Simulation summary

compound & system & method & remark & result \\
\hline
amorphous Si3N4 with surface densities of 4.3 NH2 and 4.3 NH per nm² & reaction WF6 → WF5* + F* at a full inhibitor layer of acetic acid (bound by AcOH + NH2* → C2H3O2* + NH3; 4.3 per nm²), 1.16 nm² cell, gas at 10 Pa & transition-state theory on HSE06-D3(BJ)//r2SCAN+rVV10 & not checked against measurements; its edge-sharing tetrahedra may be unusually reactive; one patch of a glass that a learned potential made; the slab has a lower form; with estimated vibrations & Arrhenius activation energy Ea with the adsorbed state as initial state, T = 400 °C 0.40 eV; log10 of the surface reaction rate constant relative to the adsorbed state, k in s⁻¹, T = 400 °C 8.9; common logarithm of the rate coefficient for the reverse process (per second) at 400 °C 7.1; log10(r_fwd / s⁻¹) per site at 400 °C, reverse reaction neglected 0.1 \\
bare TiN(100) surface & reaction [C2H5O]* + Ru(PhEt)(Et-chd) → [C2H5O]Ru(PhEt)* + Et-chd (Ru(PhEt)(Et-chd) = (1-ethyl-1,4-cyclohexadiene)(ethylbenzene)ruthenium) at a full inhibitor layer of ethanol (bound by EtOH → C2H5O* + ½ H2; 6.7 per nm²), less one molecule per cell,, 1.78 nm² cell, gas at 10 Pa & transition-state theory on rev-vdW-DF2//r2SCAN+rVV10 & not checked against measurements; from a constrained structure, not a true saddle; its electronic state is in doubt; with estimated vibrations & Arrhenius activation energy Ea with the adsorbed state as initial state, T = 250 °C 4.25 eV; log10 of the surface reaction rate constant relative to the adsorbed state, k in s⁻¹, T = 250 °C -27.0 \\
bare Cu(111) & reaction HfCp(NMe2)3 → Hf(C5H5)(NMe2)2* + NMe2* (HfCp(NMe2)3 = (cyclopentadienyl)tris(dimethylamido)hafnium) at a full inhibitor layer of 1-octanethiol (bound by OctSH → C8H17S* + ½ H2; 6.1 per nm²), 1.48 nm² cell, gas at 10 Pa & transition-state theory on r2SCAN+rVV10 & not checked against measurements; a surface atom is drawn up, over an unknown barrier; from a constrained structure, not a true saddle; its electronic state is in doubt; with estimated vibrations & Arrhenius activation energy Ea with the adsorbed state as initial state, T = 250 °C 4.69 eV; log10(A / s⁻¹) for the reaction from the adsorbed state at 250 °C 9.8; log10 of the surface reaction rate constant relative to the adsorbed state, k in s⁻¹, T = 250 °C -35.4; log10 of the probability of reaction per gas-surface collision at 250 °C -51.0 \\
clean Ru(0001) surface & reaction [C4H9S]* + Ru(PhEt)(Et-chd) → [C4H9S]Ru(PhEt)* + Et-chd (Ru(PhEt)(Et-chd) = (1-ethyl-1,4-cyclohexadiene)(ethylbenzene)ruthenium) at a full inhibitor layer of butanethiol (bound by BuSH → C4H9S* + ½ H2; 5.7 per nm²), 1.57 nm² cell, gas at 10 Pa & transition-state theory on optB88-vdW//r2SCAN+rVV10 & not checked against measurements; from a constrained structure, not a true saddle; its electronic state is in doubt; with estimated vibrations & Arrhenius activation energy Ea with the adsorbed state as initial state, T = 250 °C 7.08 eV; log10 of the surface reaction rate constant relative to the adsorbed state, k in s⁻¹, T = 250 °C -53.2; log10 of the probability of reaction per gas-surface collision at 250 °C -66.1 \\
hydroxylated m-ZrO2(-111) with 4.5 bridging OH/nm² & reaction O-H* + Mo(NMe2)4 → O-Mo(NMe2)3* + HNMe2 (Mo(NMe2)4 = tetrakis(dimethylamido)molybdenum), 1.33 nm² cell, gas at 10 Pa & transition-state theory on r2SCAN+rVV10 & this method missed its lab check on sticking probabilities; a lower path may exist; includes a rearrangement of the surface; its electronic state is in doubt & Arrhenius activation energy Ea with the adsorbed state as initial state, T = 250 °C 0.59 eV; log10(A / s⁻¹) for the reaction from the adsorbed state at 250 °C 12.4; log10 of the surface reaction rate constant relative to the adsorbed state, k in s⁻¹, T = 250 °C 6.7 \\
amorphous SiO2 with 4.1 OH per nm² & reaction [C6H5O3P]H* + MoCl5 → [C6H5O3P]MoCl4* + HCl at a full inhibitor layer of phenylphosphonic acid (bound by PhPO3H2 + OH* → PC6H6O3* + H2O; 3.4 per nm²), 1.45 nm² cell, gas at 10 Pa & transition-state theory on rev-vdW-DF2//r2SCAN+rVV10 & not checked against measurements; from a constrained structure, not a true saddle; one patch of a glass that a learned potential made; the products lie above the transition state; the slab has a lower form; with estimated vibrations & Arrhenius activation energy Ea with the adsorbed state as initial state, T = 400 °C 0.54 eV; log10 of the surface reaction rate constant relative to the adsorbed state, k in s⁻¹, T = 400 °C 8.1; log10 of the probability of reaction per gas-surface collision at 400 °C -8.3 \\
bare amorphous Al2O3 & reaction Ru(EtCp)2 → Ru(EtCp)* + EtCp* (Ru(EtCp)2 = bis(ethylcyclopentadienyl)ruthenium), 1.11 nm² cell, gas at 10 Pa & transition-state theory on rev-vdW-DF2//r2SCAN+rVV10 & this method missed its lab check on sticking probabilities; includes a rearrangement of the surface; one patch of a glass that a learned potential made; the saddle covers only part of the step & Arrhenius activation energy Ea with the adsorbed state as initial state, T = 250 °C 2.21 eV; log10 of the surface reaction rate constant relative to the adsorbed state, k in s⁻¹, T = 250 °C -7.4; log10(r_fwd / s⁻¹) per site at 250 °C, reverse reaction neglected -8.1 \\
amorphous HfO2 with 6.7 OH per nm² & reaction O-H* + Hf(NMe2)4 → O-Hf(NMe2)3* + HNMe2 (Hf(NMe2)4 = tetrakis(dimethylamido)hafnium) at a full inhibitor layer of trimethoxy(phenyl)silane (bound by SiPh(OMe)3 + H* → SiC8H11O2* + CH4O; 2.5 per nm²), less one molecule per cell,, 1.19 nm² cell, gas at 10 Pa & transition-state theory on optB88-vdW//r2SCAN+rVV10 & not checked against measurements; a higher saddle may lie on the way; a surface atom is drawn up, over an unknown barrier; an unconfirmed saddle; one patch of a glass that a learned potential made; the reference layer relaxed to a lower form; with estimated vibrations & Arrhenius activation energy Ea with the adsorbed state as initial state, T = 250 °C 0.86 eV; log10 of the surface reaction rate constant relative to the adsorbed state, k in s⁻¹, T = 250 °C 2.0; common logarithm of the rate coefficient for the reverse process (per second) at 250 °C 8.4; log10 of the probability of reaction per gas-surface collision at 250 °C -6.1 \\
clean W(110) surface & reaction Mo(PhEt)2 → C16H19Mo* + H* (by C-H scission; Mo(PhEt)2 = bis(ethylbenzene)molybdenum) at a full inhibitor layer of bis(dimethylamino)dimethylsilane (bound by SiMe2(NMe2)2 → SiC4H12N* + C2H6N*; 1.3 per nm²), less one molecule per cell,, 1.48 nm² cell, gas at 10 Pa & transition-state theory on r2SCAN+rVV10 & not checked against measurements; crowded by its periodic images; with estimated vibrations & Arrhenius activation energy Ea with the adsorbed state as initial state, T = 250 °C 0.47 eV; log10(A / s⁻¹) for the reaction from the adsorbed state at 250 °C 13.1; log10 of the surface reaction rate constant relative to the adsorbed state, k in s⁻¹, T = 250 °C 8.6 \\
a-Ta2O5 with a surface OH coverage of 4.7 per nm² & reaction O-H* + Ru(tmm)(CO)3 → O-Ru(CO)3(tmm·H)* (Ru(tmm)(CO)3 = tricarbonyl(trimethylenemethane)ruthenium) at a full inhibitor layer of acetylacetone (enol) (bound by Hacac + OH* → C5H7O2* + H2O; 3.1 per nm²), 1.27 nm² cell, gas at 10 Pa & transition-state theory on HSE06-D3(BJ)//r2SCAN+rVV10 & not checked against measurements; one patch of a glass that a learned potential made; the slab has a lower form; with estimated vibrations & Arrhenius activation energy Ea with the adsorbed state as initial state, T = 250 °C 1.85 eV; log10 of the surface reaction rate constant relative to the adsorbed state, k in s⁻¹, T = 250 °C -4.8; common logarithm of the rate coefficient for the reverse process (per second) at 250 °C 3.8; log10(r_fwd / s⁻¹) per site at 250 °C, reverse reaction neglected -12.2 \\
Si0.5Ge0.5(100)-(2×1), with one H on each dimer atom & reaction Ge2H6 → GeH2(GeH3)* + H* (opening one of the surface's Si-Ge bonds), 1.22 nm² cell, gas at 10 Pa & transition-state theory on ωB97M-V//r2SCAN+rVV10 & r2SCAN+rVV10 missed its lab check on sticking probabilities; one random arrangement of the alloy; with estimated vibrations & Arrhenius activation energy Ea with the adsorbed state as initial state, T = 250 °C 2.17 eV; log10 of the surface reaction rate constant relative to the adsorbed state, k in s⁻¹, T = 250 °C -8.1; common logarithm of the rate coefficient for the reverse process (per second) at 250 °C -9.4; log10 of the probability of reaction per gas-surface collision at 250 °C -20.0 \\
a-MoO3 surface (4.1 OH nm⁻²) representing the native oxide of molybdenum & reaction O-H* + SiMe3(NMe2) → O-SiMe3* + HNMe2 (SiMe3(NMe2) = (dimethylamino)trimethylsilane), 1.46 nm² cell, gas at 10 Pa & transition-state theory on optB88-vdW//r2SCAN+rVV10 & r2SCAN+rVV10 missed its lab check on sticking probabilities; a lower, reacted state exists; an electron probably moves on adsorption; from a constrained structure, not a true saddle; one patch of a glass that a learned potential made; the adsorbed molecule is an ion; with estimated vibrations & Arrhenius activation energy Ea with the adsorbed state as initial state, T = 250 °C 0.45 eV; log10 of the surface reaction rate constant relative to the adsorbed state, k in s⁻¹, T = 250 °C 6.3 \\
bare Mo(110) & reaction PhNMe2 → C8H10N* + H* (by C-H scission; PhNMe2 = N,N-dimethylaniline), 1.12 nm² cell, gas at 10 Pa & transition-state theory on rev-vdW-DF2//r2SCAN+rVV10 & this method missed its lab check on sticking probabilities & Arrhenius activation energy Ea with the adsorbed state as initial state, T = 250 °C 0.72 eV; log10 of the surface reaction rate constant relative to the adsorbed state, k in s⁻¹, T = 250 °C 6.5; common logarithm of the rate coefficient for the reverse process (per second) at 250 °C -0.9; log10 of the probability of reaction per gas-surface collision at 250 °C 0.0 \\
amorphous WO3 slab with a surface OH density of 4.1 per nm², modeling the native oxide on tungsten & reaction [C4H9O3P]H* + MoCl5 → [C4H9O3P]MoCl4* + HCl at a full inhibitor layer of butylphosphonic acid (bound by BuPO3H2 + OH* → PC4H10O3* + H2O; 1.4 per nm²), less one molecule per cell,, 1.46 nm² cell, gas at 10 Pa & transition-state theory on rev-vdW-DF2//r2SCAN+rVV10 & not checked against measurements; from a constrained structure, not a true saddle; one patch of a glass that a learned potential made; the true top may be higher; with estimated vibrations & Arrhenius activation energy Ea with the adsorbed state as initial state, T = 400 °C 0.58 eV; log10 of the surface reaction rate constant relative to the adsorbed state, k in s⁻¹, T = 400 °C 8.9; log10 of the probability of reaction per gas-surface collision at 400 °C -3.2 \\
amorphous TiO2 with 4.1 OH per nm² & reaction C2H3O2* + H2 → AcOH + H* at a full inhibitor layer of acetic acid (bound by AcOH + OH* → C2H3O2* + H2O; 4.1 per nm²), 1.46 nm² cell, gas at 10 Pa & transition-state theory on HSE06-D3(BJ)//r2SCAN+rVV10 & r2SCAN+rVV10 missed its lab check on layers' densities and losses; a higher saddle may lie on the way; one patch of a glass that a learned potential made & Arrhenius activation energy Ea with the adsorbed state as initial state, T = 250 °C 1.60 eV; log10 of the surface reaction rate constant relative to the adsorbed state, k in s⁻¹, T = 250 °C -3.9; common logarithm of the rate coefficient for the reverse process (per second) at 250 °C 8.9; log10 of the probability of reaction per gas-surface collision at 250 °C -18.0 \\
AlN(0001), with NH2 on three in four of the top Al atoms and NH3 on the rest & reaction N-H* + Si(nPr)(OMe)3 → N-Si(nPr)(OMe)2* + MeOH (Si(nPr)(OMe)3 = trimethoxy(propyl)silane), 1.00 nm² cell, gas at 10 Pa & transition-state theory on optB88-vdW//r2SCAN+rVV10 & r2SCAN+rVV10 missed its lab check on sticking probabilities; a higher saddle may lie on the way; the polar slab has an unscreened field & Arrhenius activation energy Ea with the adsorbed state as initial state, T = 250 °C 1.69 eV; log10 of the surface reaction rate constant relative to the adsorbed state, k in s⁻¹, T = 250 °C -6.7; common logarithm of the rate coefficient for the reverse process (per second) at 250 °C 6.5; log10 of the probability of reaction per gas-surface collision at 250 °C -16.3 \\